{"compound": "Ti2ZrN3", "space_group": "P-6m2", "method": "PET-OMAD-S (machine-learned potential)", "bulk modulus B [GPa]": 243}
{"compound": "AlGaB2N4", "space_group": "Amm2", "method": "PBEsol", "bulk modulus B [GPa]": 266}
{"compound": "In5P2AsSb2", "space_group": "I-4m2", "method": "PET-MAD-S 1.6 (machine-learned potential)", "bulk modulus B [GPa]": 54}
{"compound": "ZnCdMg2O4", "space_group": "P-42m", "method": "SevenNet-0 (machine-learned potential)", "bulk modulus B [GPa]": 112}
{"compound": "Mo5Ta", "space_group": "P-3m1", "method": "PET-OMat-S (machine-learned potential)", "bulk modulus B [GPa]": 241}
{"compound": "Zn2Cu6N", "space_group": "Fm-3m", "method": "PET-OMat-S (machine-learned potential)", "bulk modulus B [GPa]": 126}
{"compound": "CuBa2O2I", "space_group": "R-3m", "method": "PBEsol", "bulk modulus B [GPa]": 44}
{"compound": "chalcopyrite GaCuS2", "method": "PBEsol", "bulk modulus B [GPa]": 87, "lab value": "bulk modulus = 94 GPa (chalcopyrite)"}
{"compound": "MgCd3Hg2S6", "space_group": "P3m1", "method": "N12", "bulk modulus B [GPa]": 58}
{"compound": "MoTaC2", "space_group": "R3m", "method": "SevenNet-0 (machine-learned potential)", "bulk modulus B [GPa]": 320}
{"compound": "Al2ZrSrBa2O9", "space_group": "P-3m1", "method": "PBEsol", "bulk modulus B [GPa]": 154}
{"compound": "ZrMoSn2S8", "space_group": "C2/m", "method": "PBEsol", "bulk modulus B [GPa]": 34}